Relaxed structures from a DFT study of an O vacancy holding one H in amorphous In-Ga-Mg oxide (In:Ga:Mg = 1:1:1)

They can include metastable forms and reference structures, such as a clean host or a free molecule. Learned potentials proposed many of the starting structures, and made any amorphous part.

A periodic cell (Ga22HIn22Mg22O87, charge +1), relaxed in r2SCAN:
154
Lattice="12.3626 0 0 0 12.3626 0 0 0 12.3626" pbc="T T T"
O 4.905 3.396 0.359
Mg 2.742 2.949 0.451
Ga 5.053 5.245 0.539
In 3.052 9.282 0.569
O 6.692 6.056 0.674
Ga 0.111 8.221 0.886
Ga 10.717 5.421 0.96
O 9.059 4.505 1.07
O 0.128 6.41 1.123
O 4.95 8.418 1.126
In 6.838 9.678 1.148
O 5.956 0.73 1.225
O 10.863 9.063 1.152
Mg 4.292 12.071 1.151
Mg 10.867 11.079 1.357
O 0.489 11.611 1.387
O 8.342 8.231 1.505
Mg 12.342 2.879 1.606
O 8.37 11.16 1.613
O 3.468 1.436 1.688
Ga 5.205 2.331 1.925
Mg 1.941 5.505 1.885
In 7.978 0.922 1.995
O 9.916 1.897 1.956
O 1.803 3.599 2.037
O 3.994 5.838 1.97
O 1.529 8.934 2.003
Mg 7.96 6.191 2.163
O 7.033 2.728 2.497
O 3.4 10.842 2.468
O 9.976 6.47 2.591
Ga 4.973 7.256 2.621
Ga 9.868 8.315 2.618
Ga 1.525 10.813 2.634
O 11.435 4.402 2.672
Mg 9.456 3.737 2.882
O 6.295 10.05 3.187
O 10.557 11.32 3.278
O 0.177 1.838 3.371
In 2.365 2.091 3.403
Ga 11.673 6.185 3.441
Ga 8.664 10.965 3.428
O 6.586 7.142 3.485
O 4.702 2.996 3.655
O 1.24 6.297 3.652
O 11.558 8.136 3.727
Ga 4.553 10.046 3.668
In 10.65 0.985 3.835
O 8.013 4.82 3.826
O 3.909 8.23 3.802
Mg 1.181 8.297 3.833
O 8.264 0.261 4.098
Ga 6.604 3.425 4.14
O 9.064 9.289 4.068
O 0.702 10.503 4.224
Mg 12.126 3.539 4.385
Mg 11.058 9.871 4.607
O 10.139 2.897 4.669
Mg 7.207 8.941 4.733
O 2.391 0.43 4.776
O 1.979 3.556 4.945
Ga 7.168 6.046 4.934
Mg 3.929 4.413 4.951
O 11.609 5.363 5.188
O 5.848 4.809 5.27
O 4.045 10.223 5.396
Ga 0.794 12.002 5.375
O 11.507 0.362 5.717
O 7.284 2.516 5.684
O 1.732 8.271 5.691
Ga 3.564 8.284 5.666
In 1.296 5.953 5.791
Mg 7.274 0.189 5.896
O 6.856 10.556 5.868
O 3.403 6.186 5.951
O 7.435 7.445 6.025
Ga 9.013 3.167 6.08
In 3.613 12.085 6.383
O 11.02 9.699 6.526
Ga 2.295 3.001 6.733
O 4.013 3.596 6.804
O 8.645 4.885 6.807
In 10.575 5.99 6.841
O 1.369 11.149 6.916
In 6.021 3.747 7.162
O 0.954 4.174 7.23
In 0.511 9.076 7.158
O 5.488 0.639 7.304
O 4.505 8.207 7.259
O 8.465 0.185 7.424
O 0.185 6.881 7.399
In 5.664 10.019 7.412
O 2.543 1.339 7.482
In 10.48 0.482 7.607
O 9.998 2.643 7.592
Ga 4.161 6.401 7.685
H 3.873 10.907 7.758
O 9.73 7.47 7.931
In 7.598 6.938 8.048
O 5.81 5.71 8.07
In 9.668 9.587 8.128
Mg 11.854 3.235 8.201
O 12.248 1.325 8.541
O 7.626 9.106 8.486
Mg 7.109 0.697 8.732
O 7.087 2.842 8.666
O 10.862 4.943 8.733
Mg 0.813 5.491 8.712
In 1.379 12.169 8.722
In 4.216 1.426 8.899
In 8.881 3.944 9.048
O 2.764 6.255 8.97
O 10.605 11.251 8.99
O 0.943 9.487 9.134
O 5.566 10.496 9.409
O 8.356 5.95 9.747
O 4.246 3.305 9.757
O 3.132 12.305 9.784
O 0.659 3.699 9.897
In 10.473 6.736 9.917
Ga 7.156 9.968 10.097
In 1.909 7.943 10.168
O 10.231 8.799 10.289
O 7.883 11.692 10.296
O 5.864 1.121 10.392
Mg 3.421 4.944 10.36
O 0.315 6.444 10.406
In 11.766 10.223 10.546
Mg 4.114 10.823 10.629
O 10.208 1.759 10.726
In 12.254 1.866 10.66
In 6.081 3.216 10.697
O 0.503 12.06 10.695
Ga 9.439 0.086 11.046
O 3.697 8.729 11.005
O 8.047 3.666 11.059
O 4.872 5.873 11.182
Ga 0.559 4.839 11.407
O 7.262 8.76 11.464
Mg 5.5 7.671 11.622
Ga 6.606 0.155 11.782
Mg 8.172 5.495 11.795
O 0.91 8.988 11.786
O 10.464 11.241 11.877
O 2.289 4.797 12.003
O 9.935 6.544 11.958
Mg 9.311 8.47 12.109
O 8.214 1.018 12.224
O 5.632 10.973 12.199
Mg 9.341 2.779 12.342
O 11.58 3.964 12.333
O 2.959 11.291 12.273
Ga 1.42 12.276 12.289
O 1.135 1.756 12.357

A periodic cell (Ga22HIn22Mg22O87, charge +1), relaxed in HSE06:
154
Lattice="12.3626 0 0 0 12.3626 0 0 0 12.3626" pbc="T T T"
O 4.909 3.408 0.358
Mg 2.737 2.953 0.457
Ga 5.049 5.258 0.53
In 3.047 9.293 0.561
O 6.697 6.036 0.669
Ga 0.114 8.223 0.891
Ga 10.718 5.423 0.96
O 9.066 4.499 1.068
O 4.94 8.432 1.123
In 6.833 9.676 1.149
O 5.937 0.746 1.222
O 0.124 6.42 1.153
O 10.864 9.058 1.151
Mg 4.283 12.084 1.16
Mg 10.908 11.065 1.345
O 0.507 11.607 1.383
O 8.34 8.239 1.497
Mg 12.35 2.91 1.614
O 8.332 11.175 1.604
O 3.461 1.451 1.711
Ga 5.194 2.348 1.93
Mg 1.939 5.51 1.905
In 7.953 0.926 2.016
O 9.882 1.892 1.982
O 1.804 3.608 2.039
O 3.986 5.858 1.952
O 1.54 8.938 2.002
Mg 7.956 6.185 2.153
O 7.015 2.72 2.512
O 3.402 10.853 2.473
O 9.97 6.471 2.585
Ga 4.964 7.266 2.613
Ga 9.864 8.311 2.607
Ga 1.534 10.81 2.634
O 11.427 4.408 2.682
Mg 9.452 3.738 2.887
O 6.293 10.037 3.188
O 10.558 11.331 3.253
O 0.17 1.857 3.367
In 2.352 2.103 3.411
Ga 11.67 6.191 3.436
Ga 8.676 10.968 3.4
O 6.578 7.136 3.467
O 4.702 3.02 3.658
O 1.236 6.298 3.664
O 11.557 8.138 3.704
Ga 4.555 10.052 3.665
In 10.656 0.99 3.828
O 8.003 4.819 3.824
O 3.921 8.238 3.809
Mg 1.171 8.294 3.83
O 9.067 9.3 4.05
O 8.254 0.24 4.099
Ga 6.599 3.428 4.15
O 0.7 10.516 4.216
Mg 12.104 3.547 4.387
Mg 11.063 9.873 4.587
O 10.137 2.888 4.681
Mg 7.217 8.953 4.741
O 2.378 0.45 4.799
Ga 7.153 6.055 4.912
O 1.989 3.553 4.952
Mg 3.932 4.413 4.969
O 11.607 5.372 5.188
O 5.848 4.818 5.278
O 4.028 10.248 5.381
Ga 0.794 11.993 5.388
O 11.496 0.339 5.707
O 7.282 2.533 5.692
O 1.726 8.284 5.684
Ga 3.552 8.312 5.66
In 1.294 5.951 5.788
Mg 7.291 0.157 5.9
O 6.84 10.544 5.889
O 3.387 6.186 5.96
O 7.457 7.437 6.011
Ga 9.013 3.156 6.093
In 3.62 12.103 6.38
O 11.024 9.639 6.492
Ga 2.303 3.005 6.738
O 4.021 3.593 6.812
O 8.671 4.873 6.826
In 10.591 5.974 6.851
O 1.356 11.15 6.936
In 6.02 3.771 7.166
O 0.951 4.162 7.233
O 4.503 8.218 7.237
In 0.508 9.069 7.155
O 5.478 0.638 7.317
O 8.471 0.198 7.425
O 0.198 6.865 7.387
In 5.645 10.028 7.421
O 2.553 1.347 7.493
In 10.483 0.471 7.603
O 9.996 2.633 7.609
Ga 4.158 6.42 7.68
H 3.878 10.915 7.744
O 9.742 7.449 7.932
In 7.609 6.946 8.037
O 5.813 5.737 8.053
In 9.691 9.552 8.106
Mg 11.85 3.23 8.212
O 7.658 9.105 8.487
O 12.236 1.315 8.55
Mg 7.119 0.723 8.72
O 7.084 2.861 8.658
O 10.859 4.942 8.741
Mg 0.822 5.485 8.706
In 1.386 12.191 8.717
In 4.223 1.423 8.908
O 10.658 11.197 8.915
In 8.87 3.968 9.028
O 2.774 6.257 8.974
O 0.926 9.432 9.129
O 5.571 10.454 9.418
O 8.355 5.955 9.735
O 4.272 3.3 9.763
O 3.141 12.293 9.767
O 0.636 3.673 9.896
In 10.473 6.729 9.921
Ga 7.179 9.969 10.09
In 1.901 7.93 10.177
O 10.242 8.784 10.293
O 7.895 11.693 10.316
O 5.879 1.116 10.386
Mg 3.446 4.945 10.358
O 0.321 6.424 10.404
In 11.762 10.217 10.519
Mg 4.121 10.821 10.629
In 12.248 1.846 10.664
In 6.096 3.194 10.702
O 0.513 12.043 10.682
O 10.222 1.734 10.793
O 8.051 3.667 11.044
O 3.675 8.734 11.009
Ga 9.417 0.092 11.121
O 4.857 5.911 11.191
Ga 0.568 4.816 11.392
O 7.256 8.77 11.465
Mg 5.479 7.702 11.611
Ga 6.594 0.153 11.792
Mg 8.171 5.492 11.788
O 0.907 8.977 11.788
O 10.479 11.232 11.87
O 2.294 4.772 11.978
O 9.933 6.534 11.952
Mg 9.308 8.458 12.103
O 8.189 1.03 12.247
O 5.628 10.978 12.21
O 1.145 1.747 12.339
O 2.965 11.297 12.275
Ga 1.421 12.269 12.278
Mg 9.325 2.782 12.354
O 11.598 3.98 12.352
